Computed values

## TiNbVIr, (110)-cut slab, ~13 Å thick
SG4 results
work function: 4.37 eV

## Zr5C4N [Immm], (010) surface, 9.3 Å film
GGA-PBEsol results
work function: 3.59 eV

## Y8C4Bi [C2/m], (110) surface, 6.9 Å film
GGA-PBEsol results
work function: 2.91 eV

## Pd4Au3Sn [I4/mmm, #139], (100) slab, slab thickness = 6.3 Å
HSE results
work function: 4.84 eV

## FePt2 [P-62m], (10-10) surface, 6.4 Å film
r²SCAN results
work function: 5.10 eV

## YbPb3 [Pm-3m, #221], (111) slab, slab thickness = 5.6 Å
BLYP results
work function: 3.22 eV

## CaPdBi, (100)-cut slab, ~11 Å thick, indexed on the ordered crystal's axes, outermost Bi replaced by In
HSE12 results
work function: 3.79 eV

## zirconium(IV) telluride (ZrTe2) [R-3m, #166], free-standing 2D crystal, 2 monolayers
MS-PBEl results
remark: doubtful
work function: 4.85 eV

## Hf4GeC2P [P-6m2, #187], (11-20) slab, slab thickness = 6.6 Å
GGA-PBEsol results
work function: 3.46 eV

## La4YSe5 [I4/mmm, #139], (110) slab, slab thickness = 6.0 Å
LDA results
work function: 3.08 eV

## Ti2TaGe [P4/mmm, #123], (110) slab, slab thickness = 7.0 Å
HSE results
work function: 4.51 eV

## CoTi2S4 [C2/m, #12], (010) slab, slab thickness = 6.6 Å
vdW-DF results
work function: 4.72 eV